Computed values

r2SCAN+rVV10 run on vacant O site near the amorphous HfO2/monolayer WSe2 interface, at a depth of 2.0 Å in amorphous HfO2 from interface 1 (remark: one site in one model; a metastable level in HSE06; the same calculation in HSE06 missed its lab check) finished: ε(+1/0) − E_VBM (monolayer WSe2) = 1.39 eV